Computed values

Task: estimate the RPBE on rescaled r²SCAN geometries result for an interstitial helium atom (He_i) in Ti (space group P63/mmc, no. 194) (at 1 bar He, assuming no compound formation) (remark: not checked against measurements).
Answer: log10 of the solubility in He atoms per host atom (100 °C) -47.4, log10 of the solubility in He atoms per host atom (400 °C) -29.0 and log10 of the solubility in He atoms per host atom (800 °C) -20.4

Task: estimate the HSE06-D3(BJ)//r²SCAN+rVV10 with a ωB97M-V cluster correction result for the etch step (*Si)(*SiH)2Si(NH2) + HCl(g) → (*Si)(*SiH)SiCl(NH2) + *SiH2 (HCl breaking the Si-Si chain bond) on Si(110) surface with each topmost Si atom bonded to one H atom (simulation box with 1.25 nm² in-plane area) (remark: not checked against measurements).
Answer: adsorption energy before reaction (negative if bound) -0.32 eV and reaction energy (from the separated reactants to the product) 0.82 eV

Q: What does r2SCAN meta-GGA give for iron diffusing interstitially in iridium oxide (IrO2) (space group P42/mnm, no. 136) (remark: not checked against measurements)?
A: The migration barrier (along [001]) is 0.35 eV, the migration barrier (in all three dimensions) is 2.20 eV and the solution energy at the highest saddle (against bulk Fe) is 1.98 eV.

Q: What does DFT (PBEsol) give for the band of the O-H stretch of OH bonded to two Al (the lower in wavenumber of 2 such; one mode per cell) at the reacting site before the step O-H* + RuCp2 → O-Ru(C5H5)* + CpH on hydroxylated α-Al2O3(0001), with 15.3 bridging OH per nm² (1.4 nm² cell) (remark: such values missed their lab check in r2SCAN+rVV10)?
A: The harmonic wavenumber is 3674 cm-1.

Q: What does r2SCAN meta-GGA give for Na on Cd's site at the Te core of the Frank partial of interstitial type in cadmium telluride (CdTe) (space group F-43m, no. 216) (b = 1/3⟨111⟩, line direction ⟨110⟩, stacking fault on (111), lowest-energy core structure found, one defect per 18.5 Å of dislocation line)?
A: The distance from Na to its nearest atom (at the core, charge -1) is 3.06 Å, the Löwdin charge of Na (at the core, charge -1) is 0.62 e, the distance of its best site from the core's centre (charge -1) is 4.3 Å and the excess Voronoi volume of its best site in the clean core (charge -1) is 8.6 %.

Task: estimate the optB88-vdW//rev-vdW-DF2 result for SiH3CH3* splitting into CH3* and SiH3* on the (112) facet of tetragonal MoSi2, Si-terminated, with 9.7 CO per nm² preadsorbed (slab area 1.24 × 10⁻¹⁴ cm² per cell) (remark: the same calculation in rev-vdW-DF2 missed its lab check on clean surfaces' barriers; the surface itself rearranges; the layer rearranges into a lower form than its reference; an adsorbed state may be short-lived; the layer has a lower arrangement that the search missed; the barrier may be too high, as the path starts above the reactants' lowest state; counts from the reactant's rearranged layer; the top may be too high, as its layer is in a higher form than the reactant's; may include a further rebuilding of the surface; only an estimate, as no saddle converged).
Answer: activation barrier from the adsorbed reactant 2.44 eV

Q: What does r2SCAN meta-GGA give for monolayer α-In2Se3-type Al2S2Se whose planes run S, Al, S, Al, Se from the bottom (energy zero: polar form, fourfold metal down, structure: AbCaB, sixfold metals, middle anion centred, lattice relaxed for this structure) (remark: not checked against measurements)?
A: The energy relative to the polar form is 345.15 meV per 5-atom cell.

Task: estimate the r²SCAN+rVV10 result for a gain peak (mostly the O-H stretch of OH bonded to Ru and Si) in the infrared difference spectrum (after less before, reacting groups only, field normal to the surface, 20 cm-1 line width) of the step O-Ru(C5H5)* + HCOOH → O-Ru(O2CH)* + CpH (earlier: RuCp2 binds at O-H and loses Cp as CpH) on α-cristobalite SiO2(101) slab bearing 4.9 single silanols (≡Si-OH) per square nanometer of surface (computational cell 1.6 nm² in area) (remark: not checked against measurements; the product may have lower forms).
Answer: infrared intensity gained (per cell, as that of one line of the same height) 43 km/mol